Calculated properties

With DLPNO-CCSD(T)/CBS//B3LYP-D4 plus ωB97M-V/SMD solvation, we obtain for Si–O bond cleavage in Si(OH)3-OSiH3 (a cluster model of SiO2) by H3PO4 in aqueous solution (extra explicit waters: 3, etchant: 1 M, mechanism: associative) (remark: this method missed its lab check) a largest free energy barrier at 25 °C measured from the reactants or any preceding minimum of 77.3 kJ mol⁻¹ and a log10 of the Eyring rate constant per bond (s⁻¹) at 25 °C and 1 M etchant of -0.8.
Calculations on the aqueous reaction between NH3 and SiF3-F that breaks the Si–F bond (3 added explicit waters, c(etchant) = 1 mol/L, associative path instead of the lowest path located) with ωB97M-V/C-PCM//B3LYP-D4 (remark: this method missed its lab check; rough, as a constrained structure stands in for a saddle) yield a largest free energy barrier at 25 °C measured from the reactants or any preceding minimum of 80.4 kJ mol⁻¹.
With r2SCAN-D4/SMD//B3LYP-D4, we obtain for Si-O bond cleavage in Si(OH)3-OH by HCl in aqueous solution (1 M pre-complexed etchant, +3 explicit H2O, associative route) (remark: this method missed its lab check) a largest free energy barrier at 25 °C measured from the reactants or any preceding minimum of 80.1 kJ mol⁻¹ and a log10 of the per-bond transition state theory rate in s⁻¹ at 25 °C with 1 M preformed etchant complex of -1.2.
With LC-ωPBE-D3(BJ)/SMD//B3LYP-D4, we obtain for the aqueous oxidation of the Ge-H bond of GeH(GeH3)2-H (a cluster model of germanium) by HO2⁻ (2 further explicit waters, etchant at 1 mol/L, one-step oxidation) (remark: this method missed its lab check; B3LYP-D4 and ωB97M-V disagree, so the saddle may be misplaced; ωB97M-V's barriers for Ge and SiGe are far above those from measured etch rates) a largest free energy barrier at 25 °C measured from the reactants or any preceding minimum of 165.1 kJ mol⁻¹ and a log10 of the Eyring rate constant per bond (s⁻¹) at 25 °C and 1 M etchant of -16.1.
Calculations on the SiON wet-etch step in which HF cleaves the Si-N bond of the model cluster Si(NHSiH3)(OSiH3)(OH)-NHSiH3 in water (3 added explicit waters, c(etchant) = 1 mol/L, associative path instead of the lowest path located) with ωB97M-V/SMD//B3LYP-D4 (remark: this method missed its lab check; ωB97M-V's Si-N barriers are far below those from measured etch rates) yield a largest free energy barrier at 25 °C measured from the reactants or any preceding minimum of 52.9 kJ mol⁻¹.
Calculations on Si–Ge bond cleavage in Si(SiH3)2(OH)-GeH3 (a cluster model of SiGe) by HF in aqueous solution (extra explicit waters: 3, etchant: 1 M, mechanism: associative) with r2SCAN-D4/SMD//B3LYP-D4 (remark: this method missed its lab check; ωB97M-V's barriers for Ge and SiGe are far above those from measured etch rates) yield a largest free energy barrier at 25 °C measured from the reactants or any preceding minimum of 74.2 kJ mol⁻¹ and a log10 of the Eyring rate constant per bond (s⁻¹) at 25 °C and 1 M etchant of -0.2.
With ωB97M-V/SMD//B3LYP-D4, we obtain for H3PO4-induced Y–O bond scission in Y(OH)2(H2O)-OSi(OH)3 (a cluster representing yttrium silicate) in water (microsolvated by 3 extra waters, 1 mol/L etchant, metal binds the entering ligand first) (remark: this method missed its lab check; rough, as its top isn't a saddle; the metal has fewer neighbors than in many solids, so may react far more easily than its film; the metal may hold too few waters; ωB97M-V's barriers on metals are below measured ones; forms with a further bridge, which can be much lower, were left out) a largest free energy barrier at 25 °C measured from the reactants or any preceding on- or off-pathway minimum of 53.9 kJ mol⁻¹ and a log10 of the Eyring rate constant per bond (s⁻¹) at 25 °C and 1 M etchant of 3.4.
Calculations on the aqueous cleavage of the Si-N bond of Si(OH)3-NH2 (a cluster model of silicon nitride) by acid hydrolysis with H3O⁺ (6 further explicit waters, etchant at 1 mol/L, an alternative to the lowest path found, associative path) with LC-ωPBE-D3(BJ)/SMD//B3LYP-D4 (remark: this method missed its lab check; ωB97M-V's Si-N barriers are far below those from measured etch rates) yield a largest free energy barrier at 25 °C measured from the reactants or any preceding minimum of 35.9 kJ mol⁻¹.
With ωB97M-V/SMD//B3LYP-D4, we obtain for the aqueous cleavage of the Si-N bond of Si(NH2)2F-NHSiH3 (a cluster model of silicon nitride) by NH2OH (by its O) (extra explicit waters: 3, etchant: 1 M, mechanism: associative) (remark: this method missed its lab check; probably overstates the barrier, as another protonated group would leave first; ωB97M-V's Si-N barriers are far below those from measured etch rates) a largest free energy barrier at 25 °C measured from the reactants or any preceding minimum of 61.2 kJ mol⁻¹ and a log10 of the Eyring rate constant per bond (s⁻¹) at 25 °C and 1 M etchant of 2.1.
With ωB97M-V/C-PCM//B3LYP-D4, we obtain for the aqueous cleavage of the Ge-N bond of Ge(OH)3-NHGeH3 (a cluster model of germanium oxynitride) by F⁻ (extra explicit waters: 3, etchant: 1 M, mechanism: associative) (remark: this method missed its lab check) a largest free energy barrier at 25 °C measured from the reactants or any preceding minimum of 44.3 kJ mol⁻¹ and a log10 of the Eyring rate constant per bond (s⁻¹) at 25 °C and 1 M etchant of 5.0.
With LC-ωPBE-D3(BJ)/SMD//B3LYP-D4, we obtain for aqueous acidic Si–N hydrolysis in a silicon nitride cluster model (ring Si(OH)2NH(SiH2NH), site Si(OH)2-NH, acid H3O⁺) (extra explicit waters: 3, etchant: 1 M, mechanism: associative) (remark: this method missed its lab check; ωB97M-V's Si-N barriers are far below those from measured etch rates) a largest free energy barrier at 25 °C measured from the reactants or any preceding minimum of 8.9 kJ mol⁻¹ and a log10 of the Eyring rate constant per bond (s⁻¹) at 25 °C and 1 M etchant of 11.2.
Calculations on Si–O bond cleavage in Si(OH)2F-OSiH3 (a cluster model of SiO2) by HF in aqueous solution (extra explicit waters: 3, etchant: 1 M, mechanism: associative) with r2SCAN-D4/SMD//B3LYP-D4 (remark: this method missed its lab check) yield a largest free energy barrier at 25 °C measured from the reactants or any preceding minimum of 37.7 kJ mol⁻¹ and a log10 of the Eyring rate constant per bond (s⁻¹) at 25 °C and 1 M etchant of 6.2.